DFT results

compound; symmetry; system; theory; remark; result
Ba₃SrTe₂Se₂; R3̄m, No. 166; (011̄8) face; the study of adsorption in HSE06 (starting from r2SCAN+rVV10's structures); -; "HSE06 adsorption energy of O 1.66 eV; HSE06 adsorption energy of S 0.33 eV; oxygen adsorption energy minus sulfur adsorption energy with the HSE06 hybrid functional 1.33 eV"
Sc₂MoAl₃; R3̄m, No. 166; (123̄2) face; r²SCAN; -; workfunction 3.8 eV
WCo₄GeB₂; I4/mcm, No. 140; -; r²SCAN; -; "largest atomic magnetic moment 1.11 μB; saturation magnetisation μ_0M_s 0.00 T; magnitude of the spin polarisation of the Fermi-level density of states 0.00 %; E(lowest non-FM order) − E(FM) -48 meV per magnetic atom"
RuC2O2Cl2; C2/c; -; r²SCAN; -; net magnetization 0.0 μB/atom
Fe3Rh2Ga; Immm; -; a learned potential, on a structure that the potential relaxed and DFT didn't; -; "equilibrium volume V0 from ML force field relaxation only (no DFT relaxation) 12.82 Å3/atom; MLFF formation energy E_form of the MLFF-optimised structure without DFT re-optimisation -0.305 eV per atom; energy relative to competing phases from a machine-learning potential, on a geometry optimized with the potential but not with DFT 42 meV atom⁻¹"
CdSeS; P2₁3, No. 198; -; r²SCAN; -; "acceptor ionisation energy in the hydrogen-like model 44.2 meV; effective Bohr radius of a hydrogenic acceptor 11.5 Å; ionisation energy of a hydrogen-like donor 40.1 meV; effective Bohr radius of a hydrogenic donor 12.6 Å; static relative permittivity εr screening a point charge 14.4"
In₈ZrRu(BO₃)₁₀; P1̄, No. 2; (013) face, on: cation; r²SCAN; -; cation-site CO adsorption energy -3.02 eV
CuV₂O₅; P1̄, No. 2; -; r2SCANh; the magnetic order is undecided; net magnetization 0.1 μB/atom